Simulation summary

## Cs₂Rb₄Au₆SbAs₃ in No. 6
PET-MAD-S 1.6 (machine-learned potential) results
E_form: -0.58 eV atom⁻¹

## Sr₂NiCu in No. 160, neutral Ni-site vacancy, 28-atom cell
HSE06 results
DOS within ~0.4 eV of EF: 0.532 states/eV per atom